[PBEsol on HSE06 geometries] diamond cubic Si (space group Fd-3m), Al on Si's site next to interstitial Cr, charge +1, spin 2, about Cs symmetry, nucleus: Si with 4 Si at 2.33 to 2.36 Å, 4.86 Å from the atom with the most spin, mean of 2 alike (remark: the isotropic part lacks core polarization): A_iso(²⁹Si) = -5.90 MHz, anisotropic part b of the silicon-29 hyperfine interaction (where A∥ = a + 2b) = -0.63 MHz
[DD-PBE0 on HSE06 geometries] 4H-carborundum, Si_i, 4H polytype, charge -1, spin 1/2, about C1 symmetry, nucleus: Si with 4 C at 1.83 to 1.90 Å, 2.76 Å from the atom with the most spin (remark: this charge is never the stable one; the isotropic part lacks core polarization): A_iso(²⁹Si) = -21.3 MHz, anisotropic part b of the silicon-29 hyperfine interaction (where A∥ = a + 2b) = -1.47 MHz
[HSE] low quartz (silicon(IV) oxide), P_Si, charge 0, spin 1/2, about C2 symmetry, nucleus: Si with 4 O at 1.60 to 1.62 Å, 4.5 Å from the atom with the most spin, mean of 2 alike (remark: this charge is never the stable one; the isotropic part lacks core polarization): A_iso(²⁹Si) = 0.65 MHz, anisotropic part b of the silicon-29 hyperfine interaction (where A∥ = a + 2b) = -0.18 MHz
[PBEsol on HSE06 geometries] beta-Si3N4 (space group P63/m), Au on Si's site, charge +1, spin 1, about C1 symmetry, nucleus: Si with 4 N at 1.69 to 1.77 Å, 3.3 Å from the atom with the most spin (remark: the isotropic part lacks core polarization): A_iso(²⁹Si) = 6.38 MHz, anisotropic part b of the silicon-29 hyperfine interaction (where A∥ = a + 2b) = -0.58 MHz